First-principles data

Mg3S5SeZn3 (space group No. 1), under uniaxial strain of +1.2% in the [100] direction; DFT-r2SCAN; calculated minimum direct band gap: 3.187 eV
H8N2S2Si4 (space group No. 15), -3% (100) biaxial strain, out-of-plane dimension fixed; DFT-HSE06; calculated minimum direct band gap: 4.803 eV
KSe2Ta (space group No. 194); GW (G₀W₀@PBEsol); calculated minimum direct band gap: 1.556 eV
BeCd3Te3S (space group R3m); HISS+SOC; calculated minimum direct band gap: 1.897 eV; reciprocal of the direction-averaged inverse hole effective mass: 0.371 m_0